DFT results

amorphous HfO2 surface with an OH density of 6.7 nm⁻², reaction O-H* + Hf(OtBu)4 → O-Hf(OtBu)3* + tBuOH (Hf(OtBu)4 = tetrakis(tert-butoxo)hafnium) at a full inhibitor layer of butylphosphonic acid (bound by BuPO3H2 + OH* → PC4H10O3* + H2O; 3.3 per nm²), less one molecule per cell,, slab cell with a surface area of 1.19 nm²; ωB97M-V//r²SCAN+rVV10 (remark: not checked against measurements; a surface atom is drawn up, over an unknown barrier; an unconfirmed saddle; one patch of a glass that a learned potential made); apparent activation energy relative to the separated reactants: -0.43 eV; ΔETS, inhibited minus uninhibited surface, each at its best site: 1.69 eV